DFT results

formula; symmetry; functional; formation enthalpy [eV atom⁻¹]
Zr2PdGa3; P6_3/mmc, no. 194; r2SCAN; -0.7